Computed values

elementary step N2H4* + F* → NH2NH* + HF* on Mo(111) | rev-vdW-DF2 (remark: this method missed its lab check; a lower minimum lies just before the saddle) | E_act vs. separately adsorbed reactants: 0.56 eV
elementary step cyclo[C(C(C)(CH))CHCHC(CH2)CHCH]* + O* -> cyclo[C(C(C)2)CHCHC(CH2)CHCH]* + OH* on the Ru(0001) surface | rev-vdW-DF2 (remark: this method missed its lab check) | E_act vs. separately adsorbed reactants: 1.57 eV
reaction Ir(hfac)* + H* → Ir* + Hhfac* on Ir(211), Hhfac: hexafluoroacetylacetone (enol), hfac: hexafluoroacetylacetonate | optB88-vdW//rev-vdW-DF2 (remark: the same calculation in rev-vdW-DF2 missed its lab check; the saddle is only one stage's, and another may be higher; DFT didn't follow the whole path) | E_act vs. separately adsorbed reactants: 1.55 eV
conversion of surface-bound cyclo[CCH(O)CH2CH2CCHCH2CH] to cyclo[CCH(O)CH2CH2CCHCHCH] by O adatoms, with OH* as co-product, on Rh(111) | RPBE//rev-vdW-DF2 | E_act vs. separately adsorbed reactants: 1.47 eV